DFT results

At the r2SCAN+rVV10 level, the 6-cation-layer unsupported (112) slab of anatase TiO₂ (space group I41/amd) (biaxial strain ε = -2%, bare surfaces) (remark: not checked against measurements) shows an in-plane stress along the 5.23 Å cell edge in the bulk crystal at the same strain (tensile positive) of -5.52 GPa, a σ_22 for bulk material strained to match the film (axis 2 in-plane and perpendicular to the 5.23 Å cell edge, tension positive) of -4.23 GPa, an absolute in-plane shear stress of the equally strained bulk along the 5.23 Å lattice vector of 0.01 GPa, a diagonal component of the surface stress tensor along the 5.23 Å cell edge (tension positive) of -0.70 N/m, a surface stress component perpendicular to the 5.23 Å axis (positive in tension) of -0.58 N/m and a magnitude of the surface shear stress along the 5.23 Å cell edge of 0.00 N/m.